r²SCAN+rVV10 gives a short-circuited capacitor of tetragonal P4mm KNbO3(001) with VN(001) electrodes (17 cation planes thick, ending in KO, rock-salt VN strained to fit the film, abrupt single-domain model, polarity named as it started, planes counted from the interface that the polarization points away from) (remark: not checked against measurements; the film lost most of its polarization as it relaxed) a DOS at the Fermi level in cation layer 1 of 0.034 per eV per cation, a DOS at the Fermi level in cation layer 2 of 0.35 per eV per cation, a DOS at the Fermi level in cation layer 3 of 0.0048 per eV per cation, a DOS at the Fermi level in cation layer 4 of 0.52 per eV per cation, a DOS at the Fermi level in cation layer 5 of 0.0069 per eV per cation and a DOS at the Fermi level in cation layer 6 of 0.57 per eV per cation.

rev-vdW-DF2//r²SCAN+rVV10 predicts that the reaction In* + 3 F* + 3 HBr(g) → In vacancy + InBr3(g) + 3 HF(g) at a top In atom (originally bonded to 3 O and 3 F) on fluorinated bixbyite In2O3(111) with 3.4 F/nm² (1.78 nm² cell) (remark: r2SCAN+rVV10 missed its lab check on which materials etch) has an overall reaction energy per atom removed of 3.14 eV.

DFT (PBEsol) gives an isolated Cu adatom on a pseudomorphic Pt monolayer on Ir(111) (remark: not checked against measurements; the added element's arrangement is assumed) a hopping barrier along the easiest diffusion direction of 0.169 eV.

r2SCAN meta-GGA predicts that an O atom (bonded to 2 Ga; 1.75 Å from the defect) at interstitial H (charge -1; as a hydroxyl; nearest metals Zn at 2.5 Å, Ga at 2.5 Å, Ga at 2.6 Å, Ga at 2.8 Å and Ga at 3.2 Å) in amorphous indium gallium zinc oxide with an atomic ratio of In:Ga:Zn = 2:3:1 (remark: not checked against measurements; a learned potential made the glass; metals trap two of the electrons, and in HSE06 such forms are almost never as stable as charge +1; without the cell's charged background, about 0.2 eV higher per unit of positive charge; with the core hole its sign may differ) has an O 1s binding energy shift in the initial-state approximation, relative to the O mean in the pristine film of -0.62 eV and an initial-state contribution to the O 1s binding energy shift, referenced to the same atom with no defect present of 0.09 eV.

RPBE + transition-state theory with a kT/h prefactor predicts that a regular Si-Si bond site in the near-interface region of SiO2 on (001)-oriented Si0.75Ge0.25 pseudomorphically strained to Si (1.6 Å into the Si0.75Ge0.25 from interface 1, total charge 0, reaction: Si-Si + NH3 → Si-NH2 + H-Si) (remark: one path at one site in one model; not checked against measurements) has a log10(k_rev/s⁻¹) with zero-point energy correction at 125 °C of -5.5 and a log10(k_rev/s⁻¹) with zero-point energy correction at 400 °C of 2.2.

r²SCAN+rVV10 gives one CH4 molecule in a-SiN:H ([H] = 20 at.%, cell composition Si44N62H26) (at one cell's lowest site, centred 2.72 Å from the nearest atom of the undisturbed glass, closest contact H to H 2.21 Å, at rest) (remark: the glass is a bond-switching model) an ω_harm of the guest (highest mode, fixed host) of 3120 cm⁻¹, a 2nd largest harmonic wavenumber of the guest species with the host immobilized of 3100 cm⁻¹, a 3rd largest harmonic wavenumber of the guest species with the host immobilized of 3090 cm⁻¹, a guest harm. vib. freq. (4th highest, glass fixed) of 2970 cm⁻¹, a guest harm. vib. freq. (5th highest, glass fixed) of 1550 cm⁻¹ and a guest harm. vib. freq. (6th highest, glass fixed) of 1540 cm⁻¹.

r2SCAN meta-GGA gives zb-AlN:Zn,Ti with Zn on 25% and Ti on 25% of cation sites (stress-free, one quasi-random Al24Zn12Ti12N48 cell) (remark: not checked against measurements) a ΔE relative to wurtzite of 40.4 meV per formula unit.

BEEF-vdW on rescaled rev-vdW-DF2 geometries predicts that one Mg-for-Si substitution 2.5 Å deep in tetragonal MoSi2(112) with Si termination (remark: the same calculation in rev-vdW-DF2 missed its lab check on pure metals) has a substitution energy of Mg for Si relative to bulk Mg and bulk Si of 1.45 eV and an energy of segregation from the corresponding site 4.4 Å deep to this site (negative if favorable) of -0.03 eV.

r2SCAN meta-GGA predicts that an O atom (neighbours Zn at 1.94 Å (which has 4 O), Zn at 1.95 Å (4 O), Zn at 2.06 Å (5 O), In at 2.51 Å (6 O); 3.32 Å from the defect) at an O vacancy (charge 0; the missing O was bonded to 2 In and 2 Zn; nearest metals In at 1.7 Å, Zn at 1.8 Å, In at 2.4 Å, Ga at 3.0 Å and Zn at 3.5 Å) in amorphous InGaZnO4 (remark: such values missed their lab check; a learned potential made the glass; includes a lasting rearrangement of the glass) has a ¹⁷O quadrupolar coupling constant C_Q of 3.97 MHz and an electric field gradient asymmetry parameter of 0.16.

LC-ωPBE-D3(BJ)/SMD//B3LYP-D4 gives Si–Si bond scission by HF2⁻ in water for the silicon model cluster SiH(SiH3)(OH)–SiH3 (3 further explicit waters, etchant at 1 mol/L, associative path) (remark: this method missed its lab check) a Gibbs free energy of activation ΔG‡ at 25 °C for the greatest climb from the reactants or any previously reached minimum of 81.1 kJ mol⁻¹ and a log₁₀(k_TST/s⁻¹) per bond (25 °C, [etchant] = 1 M) of -1.4.

PBEsol on r²SCAN geometries predicts that Sn substituting for W at the unstable stacking fault for 1/2[1-11] slip on (110) in wolfram (W) (Im-3m) (remark: not checked against measurements) has an E_seg at the site nearest the fault plane, negative for binding of -0.925 eV.

DD-RSH-CAM predicts that Re on Si's site in alpha-Si3N4 (P31c) (on the 6c site with 4 N neighbours at a mean 1.74 Å) has a nearest-neighbour Re–N distance, charge state 0 of 1.88 Å, an off-center displacement of Re (charge state 0) of 0.33 Å, a nearest-neighbour Re–N distance, charge state -1 of 1.90 Å, an off-center displacement of Re (charge state -1) of 0.40 Å, a nearest-neighbour Re–N distance, charge state -3 of 2.03 Å and an off-center displacement of Re (charge state -3) of 0.49 Å.

rev-vdW-DF2 predicts that CoCp(CO)2 adsorbed on bare C54-TiSi2(001) (coverage 0.64 per nm², intact) (remark: not checked against measurements; the thin slab distorts; the surface is metastable, as it has a lower form; at best metastable, as a reacted form is lower in r2SCAN+rVV10; a bond of the surface opens) has an Ead (negative values indicate attraction to the surface) of -3.05 eV.

r²SCAN + T-matrix and Boltzmann transport predicts that magnesium incorporated on the zirconium sublattice (Mg_Zr) in monoclinic zirconium(IV) oxide (charge -2, no free-carrier scattering, 1e20 defects/cm³, 300 K, relaxation-time approximation) (remark: this method missed its lab check on dopants that give free carriers; the defect's scattering is probably a little low; the host's anharmonic force constants fit less well than usual) has a frequency below which phonons contribute 50% of κL of 2.8 THz and a phonon mean-free-path threshold below which 50% of heat conduction occurs of 22 nm.

ωB97M-V//ωB97X-D3(BJ) predicts that the gas-phase dissociation InH2Br → InH2 + Br (remark: not checked against measurements) has a 0 K bond dissociation energy of 3.62 eV.

HSE06-D3//r²SCAN+rVV10 gives SiH4 adsorbed on GaN(0001), with three Cl for every four top Ga atoms (coverage 0.95 per nm², intact) (remark: not checked against measurements; the slab has an unscreened polarization field) an Ead (negative values indicate attraction to the surface) of -0.22 eV.